Computed values

## Si2ON2 [Cmc2_1, orthorhombic], molybdenum at an interstitial site (Mo_{i})
DFT (r2SCAN) results
remark: the spin is unsure; a lower state may be missing
Mo site-projected magnetic moment inside the PAW augmentation sphere, defect charge -3: 0.81 Bohr magnetons